Calculated properties

Formula; Symmetry; System; Theory; Remark; Result
Pt15TcSe16; Fmmm; -; r2SCAN; -; "shear modulus 23 GPa; elastic modulus 65 GPa"
Pt2Ga2Al; P-3m1; interstitial O; r2SCAN; -; "binding energy Eb of one inserted O atom 0.80 eV; relaxation volume of one O interstitial 7.9 Å^3; change in total cell magnetisation on addition of one oxygen atom 0.00 μB"
arsenopyrite-type RuSbTe; P21/c, #14; -; r2SCAN; -; bulk elastic modulus 114 GPa
Ge3 S1 Te2; P3m1, #156; -; the study of doping limits (r2SCAN+rVV10, against HSE06's band edges); -; n-type doping limit (E_CBM − EF) 0.78 eV
C4P2F12; P21/c; -; r2SCAN+rVV10; -; calculated lowest direct bandgap 4.45 eV
Bi17 In6 O36 Sc1 (101); P1, #1; -; r2SCAN; -; surface energy per unit area 0.42 J/m^2
Cd1 Mg8 O32 P8 Sr3; P-3, #147; no spin; PBE0; -; volume per atom 13.7 Å³ per atom
Hf1 Ta2 Te6 (20-1); C2/m, #12; -; r2SCAN+rVV10; -; vacuum work function 4.76 eV
Mg1 Mn1 Ni1 O12 Ti4 Zn1; P1, #1; neutral Ti vacancy (V_Ti), Ti-rich; r2SCAN+U; -; energy of formation 9.64 eV
Cu3 Dy2 Ga1 (11-2); Cm, #8; -; r2SCAN; -; surface energy per unit area 1.26 J/m^2
MoN2; P-6m2; F on N's site; r2SCAN, against HSE06's band edges; -; "donor level below the CBM 0.93 eV; ionization energy of the deepest defect level, measured from the nearer band edge 0.33 eV"
Bi1 Gd3 O3; C2/m, #12; -; HSE06; -; calculated band gap 0.82 eV
monoclinic barium bismuthate; C2/m, #12; -; r2SCANh; -; total magnetic moment per atom 0.00 μB/atom
Ge6 Hf5 Sc5; Amm2, #38; -; r2SCAN; -; "calculated density 8.40 g/cm³; ΔE vs. competing phases 23 meV per atom; crystal binding energy relative to isolated atoms 5.51 eV/atom; density of states at the Fermi energy 0.39 per eV per atom"
NbIn15As16; I-43m; -; r2SCAN+rVV10; the magnetic order is undecided; total magnetic moment per atom 0.06 μB/atom
N8 Ta1 Ti7; Fm-3m, #225; -; PBEsol; -; bulk elastic modulus 308 GPa
Y6Fe2In; Immm; -; r2SCAN; -; "E_surf for the lowest-energy termination of the most easily formed face 0.95 J/m^2; work function Φ for the most stable facet and termination 3.16 eV"
La1 Sn2; Cmmm, #65; -; r2SCAN+rVV10; -; "Wulff shape elongation 1.01; flatness of the minimum-surface-energy crystal shape 1.16; largest {hkl} Wulff area fraction 36 %; area-weighted mean surface energy from the Wulff construction 0.85 J/m^2; energy of formation of a 5 nm nanocrystal -0.557 eV/atom; sphericity Ψ of the equilibrium particle shape 0.95"
Ca1 Lu2 S4; Pnma, #62; -; r2SCAN; -; formation energy from the elements -2.38 eV/atom
CdIn2Se4; I-42m; -; r2SCAN; -; clamped-ion permittivity ε∞ computed with the r2SCAN functional 6.65
Er1 Ir1 P1; Pnma, #62; -; the RPA on formation and cohesion (on r2SCAN's orbitals); -; formation energy from exact exchange plus RPA correlation (EXX+RPA) -1.19 eV/atom
As26 Ga27 N1; P1, #1; substitutional Se on the As site (Se_As); a hydrogen-like model (on r2SCAN's band mass); a hydrogen-like estimate; "donor ionisation energy EC − ED calculated with HSE06 0.01 eV; HSE06 ionization energy of the deepest defect level, measured from the nearer band edge 0.01 eV"
Ga2 O6 Sr3; I4/mmm, #139; -; a search for surface states (r2SCAN); -; "calculated energy depth to which empty surface states extend into the bandgap 0.00 eV; calculated extension of filled surface states into the gap from the valence band edge 0.00 eV; calculated combined extension of occupied and unoccupied surface states into the gap 0.00 eV"
Ag18 N6 O18 Pd1 Se5 (100); P1, #1; -; r2SCAN; may be polar; surface energy per unit area 0.52 J/m^2